First-principles data

| crystal | symmetry | case | theory | on-site magnetic moment of V in the +1 charge state, integrated over the PAW sphere [Bohr magnetons] | on-site magnetic moment of V in the 0 charge state, integrated over the PAW sphere [Bohr magnetons] | on-site magnetic moment of V in the -2 charge state, integrated over the PAW sphere [Bohr magnetons] |
|---|---|---|---|---|---|---|
| lead(II) zirconate (PbZrO3) | Pbam, no. 55 | vanadium incorporated on the lead sublattice, 4h Wyckoff site, 8 O neighbours, mean distance 2.73 Å | DFT-r2SCAN | 1.83 | 2.58 | 2.40 |